Calculated properties

Formula & Space group & System & Method & Remark & Result & experiment \\
\hline
tetragonal PbTiO3 & P4mm, #99 & - & LAK & - & ΔE_f -2.7 eV/atom & formation enthalpy -286.5 kcal/mol (distorted CaTiO3 type, 298 K) \\
SrCa2NSb & P4/mmm, #123 & - & PBE & - & volume 25 Å3/atom & - \\
zinc-blende AlP & F-43m & +1.6% biaxial strain in the (110) plane, other dimensions held & PBEsol & without LO-TO splitting & ω_max(Γ) 420 1/cm & unstrained AlP (zincblende, F-43m): zone-centre TO phonon 54.5 meV \\
B1 CdO & - & at a pressure of 8 GPa & PET-OMAD-S (machine-learned potential) & - & modulus of rigidity (Hill average) 55.23 GPa; isotropic Young's modulus in the Voigt–Reuss–Hill (VRH) scheme 150.3 GPa; elastic modulus C11 277.3 GPa; elastic modulus C12 131.2 GPa; elastic modulus C44 45.76 GPa; Poisson's ratio (Voigt–Reuss–Hill average) 0.361 & - \\
anti-CdI2-type Ti2O & - & - & r2SCAN & - & volume 12 Å3/atom & - \\
BeSO4 & I-4, #82 & ε_biax = +2.4% in the (001) plane & PBEsol & - & lattice strain Δd/d_0 of the (001) planes -1.307 % & - \\
AlBP2 & R3m, #160 & uniaxial [11-20] strain of +1% & PBEsol & - & ΔE vs. the undeformed cell 0.792 meV atom⁻¹; tension-positive uniaxial stress 1.707 GPa & - \\
TaW & P4/nmm & 4 + 4 superlattice & LDA & - & mean density of states in a window of roughly ±0.4 eV centred on E_F 0.629 states/eV per atom & - \\